DFT results

a bilayer of PtSSe (Se-Pt-S from the bottom) on ZrS2 in AbC AbC stacking, sites lettered from the bottom, anions in capitals, strained to a common lattice by HSE06 on r2SCAN+rVV10 geometries (remark: not checked against measurements) => calculated band gap 1.01 eV
an α-In2Se3-type monolayer of Ga2Se2Te (Se-Ga-Se-Ga-Te from the bottom), the polar form is the one with its fourfold metal below, in the reversed form with its fourfold metal above, on the polar form's lattice by LDA (remark: not checked against measurements) => calculated band gap 1.14 eV
HfO₂ in the monoclinic P21/c phase with cation-site fractions of 3.12% La and 3.12% Y and a compensating O-site vacancy fraction of 1.56%, 0 GPa, Hf₃₀LaYO₆₃ quasirandom supercell, single configuration by HSE06 on r2SCAN+rVV10 geometries (remark: not checked against measurements) => calculated band gap (counting any defect levels) 5.07 eV
ZnO (wurtzite), Be content 8.33% of cation sites, (0001) film, +3% epitaxial strain, one Zn₄₄Be₄O₄₈ SQS supercell by HSE06 on r2SCAN+rVV10 geometries (remark: this method missed its lab check) => calculated band gap (counting any defect levels) 2.81 eV
polar orthorhombic (Pca21) Hf₀.₅Zr₀.₅O₂ with Ho on 6.25% of the cation sites and compensating vacancies on 1.56% of the O sites, zero stress, single Hf₁₅Zr₁₅Ho₂O₆₃ SQS cell, homogeneous polarization switching with polar and spacer layers interchanged by HSE06 on r2SCAN+rVV10 geometries (remark: 4f levels left out) => calculated band gap (at the transition state) 5.21 eV
heterobilayer of SnSSe over SnS₂, stacked AbC BaC, with atomic planes Se, Sn, S from the bottom up in the upper layer, stacking sequence read from the bottom up, capital letters denote anions, lattice-matched by strain by LDA (remark: not checked against measurements) => calculated band gap 0.58 eV
perovskite SrZrO₃ supercell of 8 formula units with 1 Zr replaced by Al and another 1 by Nb, energetically most favorable arrangement found, stress-free cell (P1̄) by r2SCAN+rVV10 (remark: not checked against measurements) => calculated band gap 3.29 eV
HfO₂:Y,H (Pbcn, Y cation fraction 6.25%, H anion fraction 3.12%), 0 GPa, Hf₃₀Y₂O₆₂H₂ quasirandom supercell, single configuration by r²SCAN (remark: not checked against measurements) => calculated band gap (counting any defect levels) 5.25 eV
wurtzite ZnO:Ga with 8.33% cation-site substitution and 4.17% of cation sites vacant for charge compensation, stress-free, single Zn₄₂Ga₄O₄₈ special quasirandom structure, collective polarization reversal through the hexagonal-BN-like intermediate by HSE06 on r2SCAN+rVV10 geometries => calculated band gap (at the transition state) 2.65 eV
perovskite BaTiO₃ supercell of 8 formula units with 1 Ti replaced by Ga and another 1 by Ta, lowest-energy arrangement identified, zero stress, space group Cm (No. 8) by HSE06 on r2SCAN+rVV10 geometries (remark: not checked against measurements) => calculated band gap 3.55 eV
tetragonal (P42/nmc) Hf0.5Zr0.5O2 with Tb on 12.5% of the cation sites and compensating vacancies on 3.12% of the O sites, stress-free, one quasi-random Hf14Zr14Tb4O62 cell by HSE06 on r2SCAN+rVV10 geometries (remark: not checked against measurements; the tetragonal cell is distorted, and is tetragonal only on average; nearer to cubic than to tetragonal; 4f levels left out) => calculated band gap (counting any defect levels) 5.59 eV
magnesium-doped tetragonal Hf₀.₂₅Zr₀.₇₅O₂ (space group P42/nmc) with Mg on 6.25% of its cation sites and compensating vacancies on 3.12% of its O sites, 0 GPa, Zr₂₃Hf₇Mg₂O₆₂ quasirandom supercell, single configuration by HSE06 (remark: not checked against measurements; the tetragonal cell is distorted, and is tetragonal only on average) => calculated band gap (counting any defect levels) 5.73 eV
cadmium-doped zinc blende ZnS, 33.3 at.% on the cation sublattice, 0 GPa, Zn₃₂Cd₁₆S₄₈ quasirandom supercell, single configuration by HSE06 on r2SCAN+rVV10 geometries (remark: this method missed its lab check) => calculated band gap (counting any defect levels) 2.85 eV
rock-salt MgO co-substituted with 2 B at Mg sites and 2 N at O sites in 16 formula units, lowest arrangement found, stress-free, space group Cc by PBEsol (remark: not checked against measurements; the rock-salt cell is probably only metastable) => calculated band gap 3.81 eV
layered hexagonal GaN co-doped with 4.17 cat% Li and 8.33 cat% Si, held flat, 0 GPa, Ga₄₂Si₄Li₂N₄₈ quasirandom supercell, single configuration by r2SCAN+rVV10 (remark: the same calculation in HSE06 missed its lab check) => calculated band gap (counting any defect levels) 1.83 eV
ZrO₂ (polar orthorhombic, No. 29) doped with Mg and Ta on 6.25% and 12.5% of the cation sites respectively, 0 GPa, Zr₂₆Ta₄Mg₂O₆₄ quasirandom supercell, single configuration by HSE06 on r2SCAN+rVV10 geometries (remark: not checked against measurements) => calculated band gap (counting any defect levels) 5.01 eV
polar orthorhombic (Pca21) ZrO₂ with Tb on 6.25% of the cation sites and compensating vacancies on 1.56% of the O sites, zero stress, single Zr₃₀Tb₂O₆₃ SQS, homogeneous polarization switching via the tetragonal phase by HSE06 on r2SCAN+rVV10 geometries (remark: 4f levels left out) => calculated band gap (at the transition state) 5.27 eV
wurtzite AlN with Be on 4.17% of the cation sites and Sn on 4.17% of the cation sites, stress-free, one quasi-random Al44Be2Sn2N48 cell by HSE06 on r2SCAN+rVV10 geometries (remark: this method missed its lab check) => calculated band gap (counting any defect levels) 4.80 eV
layered hexagonal GaN co-doped with 12.5 cat% Mg and 12.5 cat% Sn, held flat, 0 GPa, Ga₃₆Mg₆Sn₆N₄₈ quasirandom supercell, single configuration by HSE06 on r2SCAN+rVV10 geometries (remark: this method missed its lab check) => calculated band gap (counting any defect levels) 1.91 eV
N-substituted t-phase Hf₀.₅Zr₀.₅O₂ (space group P42/nmc), 3.12% of anion sites N, 1.56% of O sites vacant for charge compensation, εxx = εyy = 0% referred to the polar phase's (111) plane, this phase's own lowest-energy orientation, one SQS realization, Hf₁₆Zr₁₆O₆₁N₂ by LDA (remark: not checked against measurements) => calculated band gap (counting any defect levels) 3.62 eV
tetragonal (P42/nmc) ZrO2 with C on 1.56% of the anion sites and compensating vacancies on 1.56% of the O sites, stress-free, Zr32CO62 cell by r²SCAN (remark: not checked against measurements) => calculated band gap (counting any defect levels) 3.03 eV
antipolar orthorhombic (Pbca) HfO2 with Y on 6.25% of the cation sites and compensating vacancies on 1.56% of the O sites, clamped to the polar phase's (001) plane at +3% biaxial strain, in its own lowest orientation, one quasi-random Hf30Y2O63 cell by PBEsol (remark: not checked against measurements) => calculated band gap (counting any defect levels) 3.82 eV
wurtzite AlN with 8.33% of the anions replaced by As, supercell of Al₄₈N₄₄As₄, σij = 0 for all components by HSE06 on r2SCAN+rVV10 geometries (remark: this method missed its lab check) => calculated band gap (counting any defect levels) 4.24 eV
La/Ga co-doped BaTiO₃ perovskite (1 La replacing Ba and 1 Ga replacing Ti per 8 f.u.), one SQS supercell relaxed to zero stress, R3m symmetry by HSE06 on r2SCAN+rVV10 geometries (remark: not checked against measurements) => calculated band gap 3.76 eV
rock-salt SrO supercell with 4 of its 16 Sr atoms replaced by Mg, one SQS realization, zero-stress geometry, s.g. P1 by LDA (remark: not checked against measurements) => calculated band gap 3.40 eV
Li and Ta co-doped wurtzite GaN (4.17% and 4.17% of cation sites, respectively), 0 GPa, Ga₄₄Li₂Ta₂N₄₈ quasirandom supercell, single configuration by HSE06 (remark: this method missed its lab check) => calculated band gap (counting any defect levels) 3.00 eV
monoclinic (P21/c) HfO₂ with La on 3.12% of cation sites and H on 1.56% of anion sites, 0 GPa, Hf₃₁LaO₆₃H quasirandom supercell, single configuration by HSE06 (remark: not checked against measurements) => calculated band gap (counting any defect levels) 5.75 eV
polar orthorhombic (Pca21) HfO₂ with Se on 1.56% of the anion sites, unclamped Hf₃₂O₆₃Se supercell, homogeneous polarization inversion via centrosymmetric Pbcm, O shifting across the cation planes by HSE06 on r2SCAN+rVV10 geometries => calculated band gap (at the transition state) 4.55 eV
layered hexagonal AlN co-doped with 8.33 cat% Ca and 8.33 cat% Hf, held flat, in-plane lattice fixed to that of wurtzite (0001) at 0% biaxial strain, one Al₄₀Ca₄Hf₄N₄₈ special quasirandom structure by HSE06 on r2SCAN+rVV10 geometries (remark: this method missed its lab check) => calculated band gap (counting any defect levels) 2.92 eV
monoclinic (P21/c) ZrO₂ with Al on 6.25% of cation sites and Cl on 3.12% of anion sites, 0 GPa, Zr₃₀Al₂O₆₂Cl₂ quasirandom supercell, single configuration by HSE06 (remark: not checked against measurements) => calculated band gap (counting any defect levels) 5.41 eV
orthorhombic antipolar ZrO₂ (space group No. 61, Pbca) containing strontium on 3.12% and molybdenum on 3.12% of its cation sites, 0 GPa, Zr₃₀SrMoO₆₄ quasirandom supercell, single configuration by HSE06 on r2SCAN+rVV10 geometries (remark: not checked against measurements) => calculated band gap (counting any defect levels) 3.11 eV
monolayer CuSbP₂Se₆ in the CuInP₂S₆ structure, polarization up, relaxed from polar initial positions by r2SCAN+rVV10 (remark: not checked against measurements; another form is lower than the polar one) => calculated band gap 1.50 eV